First-principles data

gas-phase dissociation TaCl3(OMe)⁺ → TaCl2(OMe) + Cl⁺ by ωB97M-V//ωB97X-D3(BJ) (remark: not checked against measurements; spin-contaminated) → dissociation energy D_0 10.70 eV
the gas-phase dissociation RuF2Cl2⁻ → RuFCl2⁻ + F by ωB97M-V//ωB97X-D3(BJ) (remark: not checked against measurements) → dissociation energy D_0 4.14 eV
reaction WF4Cl⁺(g) → WF4(g) + Cl⁺(g) by ωB97M-V//ωB97X-D3(BJ) (remark: not checked against measurements) → dissociation energy D_0 7.16 eV
the gas-phase dissociation ZnHBr⁺ → ZnBr + H⁺ by ωB97M-V//ωB97X-D3(BJ) (remark: not checked against measurements) → dissociation energy D_0 6.37 eV
the gas-phase dissociation WO2S⁺ → WOS + O⁺ by ωB97M-V//ωB97X-D3(BJ) (remark: not checked against measurements; a ground state's spin is unsure; spin-contaminated) → dissociation energy D_0 10.44 eV
RuF3 + OH⁺ product channel in the gas-phase dissociation of RuF3(OH)⁺ by ωB97M-V//ωB97X-D3(BJ) (remark: not checked against measurements) → dissociation energy D_0 4.96 eV
gas-phase dissociation Al(iPr)⁺ → Al + iPr⁺ by ωB97M-V//ωB97X-D3(BJ) (remark: not checked against measurements) → dissociation energy D_0 2.71 eV
MoBr(CO) + CO⁺ product channel in the gas-phase dissociation of MoBr(CO)2⁺ by ωB97M-V//ωB97X-D3(BJ) (remark: not checked against measurements; a ground state's spin is unsure) → dissociation energy D_0 7.63 eV
gas-phase dissociation InMe3(NCMe)⁻ → InMe2(NCMe) + CH3⁻, NCMe: acetonitrile by ωB97M-V//ωB97X-D3(BJ) (remark: not checked against measurements) → dissociation energy D_0 2.90 eV
MoFCl⁻(g) → MoCl(g) + F⁻(g) by ωB97M-V//ωB97X-D3(BJ) (remark: not checked against measurements) → dissociation energy D_0 3.61 eV
the gas-phase dissociation Zn(tBu)2⁺ → Zn(tBu)⁺ + tBu by ωB97M-V//ωB97X-D3(BJ) (remark: not checked against measurements) → dissociation energy D_0 1.64 eV
gas-phase dissociation W(iPr)F5⁺ (in loosely held pieces) → W(iPr)F4 + F⁺ by ωB97M-V//ωB97X-D3(BJ) (remark: not checked against measurements; DFT may falsely share the charge between the ion's pieces) → dissociation energy D_0 13.07 eV
gas-phase dissociation BH2Et⁺ → BH2⁺ + C2H5 by ωB97M-V//ωB97X-D3(BJ) (remark: not checked against measurements) → dissociation energy D_0 2.44 eV
gas-phase dissociation MoCpMe2⁺ → MoCpMe + CH3⁺ by ωB97M-V//ωB97X-D3(BJ) (remark: not checked against measurements; a ground state's spin is unsure) → dissociation energy D_0 5.87 eV
gas-phase dissociation SnF4(py)⁻ → SnF3(py) + F⁻, py: pyridine by ωB97M-V//ωB97X-D3(BJ) (remark: not checked against measurements) → dissociation energy D_0 2.89 eV
the gas-phase dissociation Mo(CO)3(NH3)⁺ → Mo(CO)2(NH3) + CO⁺ by ωB97M-V//ωB97X-D3(BJ) (remark: not checked against measurements; far from the other functionals; a ground state's spin is unsure) → dissociation energy D_0 9.70 eV
the gas-phase dissociation C2F4⁺ → C2F3 + F⁺, parent molecule: tetrafluoroethylene by ωB97M-V//ωB97X-D3(BJ) (remark: not checked against measurements) → dissociation energy D_0 13.15 eV
the gas-phase dissociation Co(CO)(NO)(CNMe)⁻ → Co(CO)(NO)⁻ + CNMe, CNMe: methyl isocyanide by ωB97M-V//ωB97X-D3(BJ) (remark: not checked against measurements; the double hybrid and the other functionals disagree; spin-contaminated) → dissociation energy D_0 0.93 eV
the gas-phase dissociation GaMe3(NH3)⁺ → GaMe3 + NH3⁺ by ωB97M-V//ωB97X-D3(BJ) (remark: not checked against measurements) → dissociation energy D_0 2.96 eV
gas-phase dissociation Zr(OEt)2⁺ → Zr(OEt) + OEt⁺ (rearranged) by ωB97M-V//ωB97X-D3(BJ) (remark: not checked against measurements) → dissociation energy D_0 5.43 eV
the gas-phase dissociation SiCl2(OSiMe3)⁻ → SiCl(OSiMe3) + Cl⁻ by ωB97M-V//ωB97X-D3(BJ) (remark: not checked against measurements) → dissociation energy D_0 1.73 eV
gas-phase dissociation MoO(acac)2⁺ → MoO(acac) + acac⁺ (rearranged), acac: acetylacetonato by ωB97M-V//ωB97X-D3(BJ) (remark: not checked against measurements; far from the other functionals; a ground state's spin is unsure) → dissociation energy D_0 7.02 eV
unimolecular decomposition of the free RuHCl2 cation to Cl + RuHCl⁺ by ωB97M-V//ωB97X-D3(BJ) (remark: not checked against measurements) → dissociation energy D_0 2.52 eV
the gas-phase dissociation Nb(O)Me2⁺ → Nb(O)Me + CH3⁺ by ωB97M-V//ωB97X-D3(BJ) (remark: not checked against measurements) → dissociation energy D_0 5.37 eV